Within HISS, a Si dangling bond (backed by two Si and one O) with As in place of the Si near the interface of SiO2 on Si0.75Ge0.25(001) strained to Si (Si$_{0.75}$Ge$_{0.25}$ side of interface 2, d = 0.8 Å) (remark: one site in one model; shallow levels aren't counted) is found to have a charge state with the lowest formation energy at every Fermi level in the Si$_{0.75}$Ge$_{0.25}$ gap of 0.00 e.
Within r²SCAN, interstitial oxygen close to the interface of a HfO$_2$/SiO$_2$ bilayer on (001)-oriented Si$_{0.75}$Ge$_{0.25}$ biaxially strained to the Si lattice constant (6.6 Å into the Si0.75Ge0.25 from interface 4, the lower (001) face of Si0.75Ge0.25 against SiO2, bonded to 2 Si at charge 0) (remark: one site in one model; shallow levels aren't counted) is found to have a charge state with the lowest formation energy at every Fermi level in the Si$_{0.75}$Ge$_{0.25}$ gap of 0.00 e.
Ge on Si's site near the interface of pseudomorphic Si0.75Ge0.25 on Si(001) (7.5 Å into the Si from interface 1, at a site bonded to 4 Si) was studied in HSE06 (remark: one site in one model; shallow levels aren't counted), where its charge state with the lowest formation energy at every Fermi level in the Si$_{0.75}$Ge$_{0.25}$ gap equals 0.00 e.